Calculations on the (100) surface of Nb2Al3 (C2/m) (3.5 Å film) with DFT (LDA) yield an electronic density of states near the Fermi level (within about 0.2 eV) of 0.746 states/eV per atom.